RPBE on r2SCAN geometries predicts that K on Nb's site in NbN [P-6m2] (rich limits set by the pure elements or spontaneous vacancies, ignoring other compounds) (remark: not checked against measurements; a structure wasn't relaxed in its final electronic state) has a solution energy (Nb-rich, K from bulk K) of 6.67 eV and a solution energy (N-rich, K from bulk K) of 4.76 eV. ωB97X-D3(BJ) predicts that the association complex formed by SiH₃N(CH₃)₂ and SnCl₄ in the gas phase before they exchange ligands to yield SiH₂ClN(CH₃)₂ and SnHCl₃ (singlet) has a Sn-H distance (bond that the reaction forms) of 3.32 Å and a Sn-H Mayer bond order (bond that the reaction forms) of 0.00. RPBE + transition-state theory with r2SCAN vibrations predicts that a vacancy on the Mo sublattice (VMo) in tetragonal moly disilicide (MoSi₂) [I4/mmm] (remark: the same calculation in r2SCAN missed its lab check on diffusion in compounds; a lower path may exist; uses lower magnetic states in which it wasn't relaxed; an unusually large prefactor, for which the harmonic approximation is untested) has a log10 of the defect's own diffusion coefficient in cm²/s at 300 °C (along c) of -58.2. PBE0-D3(BJ) on r2SCAN+rVV10 geometries gives the reaction Hf-O + H2S → Hf-SH + H-O of one molecule with one Hf-O bond in amorphous-phase HfSiO₄ (at one 1.97 Å bond picked for a low product, with the attacked Hf bonded to 6 O, and the leaving O to 2 Hf at an angle of 107° to the bond) (remark: barely checked against measurements; a learned potential made the glass; other bonds change too; probably about 0.2 eV too low, to judge by coupled cluster on molecules; the search is unsure in glasses with a metal; the attacked bond doesn't fully break) a transition-state energy (relative to the free gas and the empty glass) of -0.19 eV. PW6B95-D3(BJ)//ωB97X-D3(BJ) predicts that the product-side complex in the gas-phase protolytic ligand exchange InFI₂ + HI → InI₃ + HF (singlet) (remark: not checked against measurements) has an enthalpy at 298 K relative to the separated reactants of -109.6 kJ/mol. r2SCAN+rVV10 on r2SCAN geometries predicts that an interstitial tin impurity in amorphous hydrogenated silicon-rich nitride (SiN:H, 13% H) (charge 0, mean over cells' lowest sites) (remark: not checked against measurements; the glass is a bond-switching model) has a solution energy (against bulk Sn) of 1.31 eV and a solution energy (against a free Sn atom) of -2.08 eV. PBEsol ΔSCF on r2SCAN+rVV10 geometries gives a C atom (bonded to 2 H, N and C; C-N 1.49 Å, C-C 1.52 Å; one of 2 alike) of intact adsorbed SiH2(NEt2)2 on bare NiSi(010), in the setting Pnma, whose b is the shortest axis (coverage 0.44 per nm²) (remark: not checked against measurements; the thin slab distorts; the surface is metastable, as it has a lower form) a core-level C 1s binding-energy shift (relative to C bonded to 2 H, N and C in gaseous SiH2(NEt2)2, after adding the adsorbate-free surface's work function) of -0.63 eV. PBEsol ΔSCF on HSE06 geometries gives an added S atom (bonded to 1 O at 1.64 Å, 1 In at 2.69 Å and 2 Hf at 2.71 to 2.74 Å; 2.6 Å into the amorphous HfO2 from the interface) at an O vacancy with added S (charge +2; 2.6 Å into the amorphous HfO2 from the interface) in a stack of amorphous HfO2 on amorphous In2O3 (remark: atoms' shifts narrowly missed their lab check; one small model of the interface; includes a wider rearrangement of the stack) a core-level S 2p3/2 binding energy (from the valence band maximum of amorphous In2O3, calibrated to one measured line) of 161.84 eV. ωB97X-D3(BJ) predicts that the transition state for the gas-phase abstraction reaction ScCl₃ + GeH₃ → ScCl₂ + GeH₃Cl (doublet path) has a magnitude of the imaginary frequency of 124 cm-1, a Sc-Ge distance (additional bond between the two reactants) of 3.07 Å, a Sc-Ge Mayer bond order (additional bond between the two reactants) of 0.27, a total Hirshfeld charge on the first reactant's atoms of -0.30 e and a net spin population on the first reactant's atoms of 0.83. ωB97M-V/SMD//B3LYP-D4 gives the aqueous SiH₂(GeH₃)-GeH₃ + HF reaction (Si–Ge cleavage, SiGe cluster model) (4 further explicit waters, etchant at 1 mol/L, associative path) (remark: this method missed its lab check; the change with temperature is unreliable; a structure keeps a stray imaginary mode; ωB97M-V's barriers for Ge and SiGe are far above those from measured etch rates) a Gibbs energy barrier at 80 °C (largest rise from the reactants or any minimum reached first) of 102.3 kJ/mol and a log10 of the Eyring rate per bond in s⁻¹ (80 °C, 1 mol/L of etchant) of -2.3. HSE06 predicts that oxygen-vacancy–hydrogen complex near the interface of an amorphous ZrO₂ film on amorphous Al₂O₃ (0.9 Å into the amorphous Al2O3 from interface 1) (remark: one site in one model; the passivant doesn't stay bonded at the defect; its depth differs with its charge) has a net spin moment (charge state +3) of 0.00 μB, a length of the H atom's shortest bond, to O (charge state +3) of 0.966 Å and an intrinsic atomic orbital (IAO) charge of the H atom (charge state +3) of 0.42 e. optB86b-vdW gives a bilayer of SnSSe (S-Sn-Se from the bottom) on SnSe2 in AbC BaC stacking (sites lettered from the bottom, anions in capitals, strained to a common lattice) (remark: not checked against measurements) a valence band maximum relative to the vacuum above of -5.853 eV and a conduction band minimum relative to the vacuum above of -5.362 eV. optB88-vdW//rev-vdW-DF2 gives the reaction Zr(CH3)* → Zr* + CH3* on Al-terminated D023-ZrAl3(110) (remark: the same calculation in rev-vdW-DF2 missed its lab check; the saddle has no imaginary mode on a rigid slab) an activation barrier from the adsorbed reactant of 0.88 eV. HISS gives an O vacancy with added NH near the interface of amorphous SiO₂ on amorphous InGaZnO₄ (1.3 Å into the amorphous InGaZnO4 from interface 1) (remark: one site in one model; a metastable level in HSE06; the passivant doesn't stay bonded at the defect; the defect moves or rebonds away from this site; an unsure charge correction; the same calculation in HSE06 missed its lab check) a transition level above valence band of amorphous InGaZnO4 (+6/+5) of 1.94 eV. ωB97X-D3(BJ) gives gaseous LaEt2(OH)⁻ (doublet, anion of: diethyl(hydroxo)lanthanum) a shortest La-C distance (center to ligand) of 2.540 Å, a longest La-C distance (center to ligand) of 2.551 Å, a La-O distance of 2.208 Å, a C-La-C angle of 104 degrees, a smallest C-La-O angle of 105 degrees and a largest C-La-O angle of 113 degrees. optB88-vdW//rev-vdW-DF2 gives TiCpCl3 adsorbed on Al-terminated Al3Ti(110) precovered with 2.9 CH3CH(CH2)CH3 per nm² (1.4 nm² cell) (remark: the same calculation in rev-vdW-DF2 missed its lab check on clean surfaces; the program warned about an electronic state; the search may have missed a lower arrangement of the layer) an adsorption energy (negative if bound) of -1.16 eV and a change in adsorption energy from the clean surface (positive if weaker) of -0.09 eV. r2SCAN predicts that a Fe atom occupying a Ru lattice site (FeRu) in cubic ruthenium monosilicide (RuSi) [Pm-3m] (remark: not checked against measurements) has a solution energy (against bulk Fe and bulk Ru) of 1.13 eV. r2SCAN gives an In atom (bonded to 6 O; 3.45 Å from the defect) at an O vacancy holding two H (charge +2; as one H on metal and a hydroxyl; the missing O was bonded to 2 In, 1 Ga and 1 Zn; nearest metals In at 2.2 Å, Zn at 2.2 Å, In at 2.3 Å, Ga at 2.3 Å and In at 3.4 Å) in amorphous In-Ga-Zn-O (In:Ga:Zn = 5:1:3) (remark: such values missed their lab check, which had only other elements; a learned potential made the glass; the sign means little, as η is near 1) a quadrupole coupling C_Q of ¹¹⁵In of 173 MHz and a field-gradient asymmetry η of 0.94. HSE06 gives a C atom occupying a Mg lattice site (CMg) in tetragonal magnesium difluoride a distance from the C atom to its nearest neighbour, F (charge +2) of 1.30 Å, a displacement of the C atom from the lattice site (charge +2) of 0.54 Å, a distance from the C atom to its nearest neighbour, F (charge +1) of 1.32 Å, a displacement of the C atom from the lattice site (charge +1) of 0.56 Å, a distance from the C atom to its nearest neighbour, F (charge 0) of 1.49 Å and a displacement of the C atom from the lattice site (charge 0) of 0.53 Å. r2SCAN+rVV10 gives a slab model of the antipolar orthorhombic Pbca ZrO₂ (211) surface (free-standing, 5 cation layers) (indexed on a 10.1 × 5.3 × 5.1 Å cell, with 4 × (O replaced by NH) on each face per 91 Å² cell) (remark: not checked against measurements) a surface stress along the cell's 7.32 Å edge (positive if tensile) of 3.21 N/m, a surface stress perpendicular to the cell's 7.32 Å edge (positive if tensile) of 2.63 N/m and a magnitude of the shear surface stress along the cell's 7.32 Å edge of 0.10 N/m. LDA predicts that the polar Pca2₁ phase of HfO₂ with 6.25 cat.% Ba and compensating vacancies on 3.12% of O sites (clamped to the polar phase's (001) plane at -2% biaxial strain, in its own lowest orientation, one quasi-random Hf30Ba2O62 cell) (remark: not checked against measurements) has an energy relative to the polar Pca21 film of -22.7 meV per formula unit. RPBE ΔSCF on r2SCAN+rVV10 geometries gives a P atom (bonded to 3 H, and to W of the surface) of intact adsorbed PH3 on bare W(110) (coverage 0.88 per nm²) (remark: not checked against measurements; at best metastable, as a reacted form is lower) a core-level P 2p3/2 binding-energy shift (relative to P bonded to 3 H in gaseous PH3, after adding the adsorbate-free surface's work function) of -1.72 eV. PBEsol ΔSCF on r2SCAN+rVV10 geometries gives a surface O atom (bonded to 2 Hf, and to C of the adsorbate; 1.0 Å below the adsorbate-free surface's top heavy atom) beside intact adsorbed hexafluoroacetylacetone (enol) on (-111) face of monoclinic-phase HfO₂ hydroxylated to 2.3 terminal and 2.3 bridging OH nm⁻² with 2.3 coadsorbed H₂O nm⁻² (coverage 0.76 per nm²) (remark: its lab check passed, but had no case like this; at best metastable, as a reacted form is lower; a bond of the surface opens) a core-level O 1s binding energy (from the vacuum level of the adsorbate-free surface, calibrated to one measured line) of 536.32 eV and a core-level O 1s binding-energy shift (relative to the substrate's own line) of 1.43 eV. optB88-vdW//rev-vdW-DF2 gives the WO₂Cl₂ adsorbate on a tetragonal WSi₂(112) slab with Si termination and a pre-existing I adlayer of 5.6 atoms nm⁻² (1.24 nm² cell) (remark: the same calculation in rev-vdW-DF2 missed its lab check on clean surfaces; the surface itself rearranges; the layer rearranges into a lower form than its reference; an adsorbed state may be short-lived; it may split as it lands; may include a further rebuilding of the surface) a change in adsorption energy from the clean surface (positive if weaker) of 1.75 eV.